DFT results

Crystal  Space group  Method  Result
Sr2HoRuO6  P21/c  r²SCAN  Ho 5d orbital occupancy per atom 1.4; band center ε_5d − E_VBM of occupied Ho states -3.09 eV; Ru 4d orbital occupancy per atom 5.5; band center ε_4d − E_VBM of occupied Ru states -4.18 eV; O 2p orbital occupancy per atom 5.0; band center ε_2p − E_VBM of occupied O states -2.53 eV
hexagonal Ti6MnAs2  P-62m  r²SCAN + SOC  MCA constant 0.11 MJ/m³; magnetocrystalline anisotropy (MCA) 0.10 meV per magnetic atom; magnetocrystalline anisotropy field μ₀H_A 1.0 T; magnetic hardness parameter 1.35; theoretical limit of the magnetic energy product (BH)_max 16 kJ/m³; total spin magnetisation (μ₀M_spin) 0.28 T
tetragonal FeCoIr2  I4/mmm  r²SCAN  maximum spin moment within an atomic sphere 3.12 μ_B
monoclinic TlZrF5  P21/c  r²SCAN  formation energy from the elements -3.49 eV/atom